First-principles data

## formation of CHNH<sub>2</sub>* and H* from CH<sub>2</sub>NH<sub>2</sub>* on the Mo/N-terminated β-Mo<sub>2</sub>N(001) slab
RPBE//rev-vdW-DF2 results
remark: not checked against measurements; the program warned about an electronic state
reaction energy (each species adsorbed separately): 0.32 eV